Calculated properties

When gaseous Zr(MeCp)2 (name: bis(methylcyclopentadienyl)zirconium) is calculated with B2GP-PLYP-D3(BJ)//ωB97X-D3(BJ) (remark: not checked against measurements), the vertical ionisation energy (VIE) is 5.10 eV, the adiabatic ionization potential is 4.99 eV, the vertical electron affinity (VEA) is 0.26 eV, the adiabatic electron affinity (AEA) is 0.36 eV and the E(neutral) − E(anion) at the anion's equilibrium geometry is 0.31 eV.
We ran B2GP-PLYP-D3(BJ)//ωB97X-D3(BJ) on gaseous SeF2 (name: selenium difluoride) (remark: not checked against measurements) and found that its vertical ionisation energy (VIE) is 9.96 eV, its adiabatic ionization potential is 9.81 eV, its vertical electron affinity (VEA) is 0.18 eV and its E(neutral) − E(anion) at the anion's equilibrium geometry is 3.22 eV.